Calculated properties

According to r²SCAN, ScZrSn (space group P4/nmm, No. 129) has a resistivity times mean free path along worst axis of 79.8 ×10⁻¹⁶ Ω m².
According to r²SCAN shifted to the HSE06 gap, PdZr2S4 (space group Cm, No. 8) has a calculated onset above band gap of 0.19 eV, an onset of direct absorption at 10 per μm of 1.71 eV, a direct absorption at 589 nm of 36 per μm and an efficiency of an ideal solar cell 0.5 μm thick by direct absorption of 27.9 %.
According to r²SCAN+rVV10, La8SiSe4S3 (space group R-3m, No. 166) has a states at the Fermi level per eV per atom of its element (La 5d) of 0.68, a states at the Fermi level per eV per atom of its element (La 4f) of 0.15, a states at the Fermi level per eV per atom of its element (Si 3p) of 0.14, a states at the Fermi level per eV per atom of its element (Se 4p) of 0.070 and a states at the Fermi level per eV per atom of its element (S 3p) of 0.043.
According to r²SCAN, Rb2UHfO6 (space group Fm-3m, No. 225) has an electrons per atom (filled shells, Hf 5d) of 1.7, a band centre from the valence band top (filled shells, Hf 5d) of -2.64 eV, an electrons per atom (filled shells, O 2p) of 4.8 and a band centre from the valence band top (filled shells, O 2p) of -1.70 eV.